DFT results

compound & space group & theory & phonon contribution to the electrical resistivity at 300 K, including spin-orbit effects [μΩ-cm] & conduction-electron mean free path at 300 K with spin-orbit effects included [nm] \\
\hline
IrSn & P-62m & phonons alone in PBEsol, at 300 K, with spin-orbit coupling & 6.89 & 22.7 \\
LiPt & P-6m2 & phonons alone in PBEsol, at 300 K, with spin-orbit coupling & 5.58 & 21.5 \\
hexagonal Ir1 Li1 & P$\bar{6}$m2 & phonons alone in PBEsol, at 300 K, with spin-orbit coupling & 15.33 & 7.2 \\